{"compound": "A15 Nb3Rh", "system": "tin substituting for rhodium (Sn_Rh), 1 in every 8 substituted", "method": "DFT-LDA", "ΔE_sub [eV]": 0.43}
{"compound": "D022 NbPd3", "system": "lead substituting for niobium (Pb_Nb), 1 in every 9 substituted", "method": "HSE06 hybrid DFT", "ΔE_sub [eV]": 0.65}
{"compound": "1T-vanadium diselenide", "system": "iodine substituting for selenium (I_Se), 1 in every 18 substituted", "method": "rVV10", "ΔE_sub [eV]": -0.21}
{"compound": "In7Sn2", "space_group": "P-31m", "system": "silicon substituting for tin (Si_Sn), 1 in every 6 substituted", "method": "r2SCAN+SOC", "remark": "doubtful: it includes the strain energy of another functional's geometry", "ΔE_sub [eV]": 0.93}
{"compound": "LaAuSi", "space_group": "P-6m2", "system": "K substituting for La, 1 in 8", "method": "r2SCAN meta-GGA", "ΔE_sub [eV]": 2.58}
{"compound": "L12 Fe3Ge", "system": "lithium substituting for germanium (Li_Ge), 1 in every 8 substituted", "method": "DFT (PBEsol)", "ΔE_sub [eV]": 1.20}
{"compound": "Pd3In", "space_group": "Pm-3m", "system": "Ge substituting for In, 1 in 8", "method": "HSE06 hybrid DFT", "ΔE_sub [eV]": 0.52}
{"compound": "SrPd6Sb4", "space_group": "P-6m2", "system": "Eu substituting for Sr, 1 in 6", "method": "PET-OMat-S (machine-learned potential)", "ΔE_sub [eV]": -0.15}